Calculated properties

compound; space group; system; theory; remark; result
ThCr2Si2-type BaCu₂S₂; -; -; HSE06 with spin–orbit coupling; -; Seebeck coefficient α at 900 K without doping -484 uV/K
AgHg₂InS₄; I4̄2m, No. 121; -; r2SCAN+rVV10; -; "EFG Vzz (Hg) -0.32 ×10²¹ V/m²; EFG asymmetry (Hg) 0.00; magnitude of e²qQ/h at the Hg site 3.01 MHz; highest nuclear quadrupole resonance frequency of mercury 1.50 MHz"
SrLa2Ru; P-3m1; 99Ru Mössbauer spectrum; r2SCAN meta-GGA; -; "isomer shift at Ru nuclei with respect to a metallic Ru absorber 0.32 mm/s; nuclear quadrupole coupling constant of ruthenium -0.30 mm/s; EFG Vzz (Ru) -3.90 ×10²¹ V/m²; EFG asymmetry (Ru) 0.00"
Cr₃Rh₃Ir₂; Immm, No. 71; -; r2SCAN with spin–orbit coupling; -; "orbital moment of Ir for c-axis magnetisation 0.107 Bohr magnetons; m_orb(Ir) for M ∥ a 0.100 Bohr magnetons"
V2NiGe; P4/mmm; -; r2SCAN meta-GGA; The state that began with all its spins parallel has lost its moments, and lies 58 meV per spin above this order in r2SCAN, which is far less than parallel spins do in the model. So its spins don't follow the model, and none of these values can be relied on; "Néel temperature TN 617 K; TMF 1120 K; magnon bandwidth 549 meV; highest magnon speed 150 km/s"
As₂TeSe₂; C2/m, No. 12; vacant Se site (Va_Se), Wyckoff position 4i (0.14, 0, 0.97); DD-RSH-CAM; further charges may be stable; "(2+/0) thermodynamic transition level above the valence band edge 0.53 eV; (2+/0) thermodynamic transition level below the conduction band edge 0.38 eV"
SrBi₂Ta₂O₉(100) (Cmc2₁) grown on Rb₃AuO(100) (Pm3̄m); -; -; r2SCAN+rVV10 with HSE06 band edges; -; "valence-band edge of SrBi₂Ta₂O₉ above that of Rb₃AuO -1.03 eV; conduction-band edge of SrBi₂Ta₂O₉ above that of Rb₃AuO 1.76 eV"
MgIn₂Sn; P4mm, No. 99; -; r2SCAN meta-GGA; -; energy above hull (E_hull) 90 meV/atom
CrMn₂NiN; P4̄m2, No. 115; -; r2SCAN with spin–orbit coupling; -; "magnetocrystalline anisotropy constant -0.26 MJ/m³; magneto-crystalline anisotropy energy E_MCA -0.031 meV per magnetic atom"
NaCrGe₂O₆; C2/c, No. 15; -; r2SCAN with spin–orbit coupling; -; Cr orbital moment for magnetization along [0.05 0 1] -0.027 Bohr magnetons
Ti3Cr2Ge3; P63/mcm; -; r2SCAN meta-GGA; -; Weiss temperature -449 K
La₄RhPtTe₂; P2/m, No. 10; -; r2SCAN+rVV10; -; "EFG Vzz (Pt) -7.01 ×10²¹ V/m²; EFG asymmetry (Pt) 0.73"
Na₄HgP₂; R3̄m, No. 166; vacant P site (Va_P); DD-RSH-CAM; -; "(+/0) thermodynamic transition level above the valence band edge 1.58 eV; (+/0) thermodynamic transition level below the conduction band edge 0.54 eV; (0/−) thermodynamic transition level above the valence band edge 2.04 eV; (0/−) thermodynamic transition level below the conduction band edge 0.07 eV"
Nb6RuAu; Pm-3; -; r2SCAN meta-GGA; -; lowest plasmon energy ħω_pl 15.52 eV
Fe₂B; Fddd, No. 70; -; r2SCAN with spin–orbit coupling; -; "B orbital moment for magnetization along the b axis -0.003 Bohr magnetons; m_orb(B) for M ∥ a -0.002 Bohr magnetons"
Sc₃CoNi₂; P4/mmm, No. 123; -; r2SCAN with spin–orbit coupling; -; m_orb(Ni) for M ∥ a 0.018 Bohr magnetons
CdSe(110) (F4̄3m) with a Bi₄Ge₃O₁₂(110) (I4̄3d) overlayer; -; -; r2SCAN+rVV10; -; separation work 0.36 J/m2
Bi₂WO₄(TeO₃)₂; C2/c, No. 15; Pb at the Bi position (Pb_Bi), in the growth environment that most promotes this defect; r2SCAN+rVV10 with HSE06 band edges; further charges may be stable; defect formation energy of the +1 charge state for EF at the valence band edge 0.31 eV
Y₄Pt₃; R3̄, No. 148; -; r2SCAN meta-GGA; -; "EFG Vzz (Pt) 21.2 ×10²¹ V/m²; EFG asymmetry (Pt) 0.97"
La₂IrSi₃; Fmmm, No. 69; Ir-193 Mossbauer data; r2SCAN meta-GGA; -; "Mössbauer quadrupole splitting of iridium 7.21 mm/s; EFG Vzz (Ir) 46.7 ×10²¹ V/m²; EFG asymmetry (Ir) 0.07"
ordered LaGa₀.₂₅Al₀.₇₅; Pmm2, No. 25; -; r2SCAN meta-GGA; -; magnetization M 0.00 Bohr magnetons per atom
LaAuGa2; Cmcm; -; r2SCAN meta-GGA; -; "magnitude of e²qQ/h at the Au site 31.9 MHz; highest nuclear quadrupole resonance frequency of gold 17.2 MHz"
RbCuAu₂S₂; C2/m, No. 12; Au-197 Mossbauer data; r2SCAN+rVV10; -; "Mössbauer quadrupole splitting of gold -4.77 mm/s; EFG Vzz (Au) -45.0 ×10²¹ V/m²; EFG asymmetry (Au) 0.09"
Y₂Ir₅InSi₂; P4/mbm, No. 127; -; r2SCAN meta-GGA; -; EFG asymmetry (Si) 0.58